Simulation summary

Compound	Space group	System	Theory	Remark	Ideal shear strength (estimated at r2SCAN's peak strain) [GPa]
hafnium dioxide	Pca2₁, no. 29	polar orthorhombic, shortest axis b and longest a, shear system (001)[100], other five stress components relaxed	HSE06 on r2SCAN geometries	the same calculation in r2SCAN missed its lab check; the functionals may not fail in the same way	5.10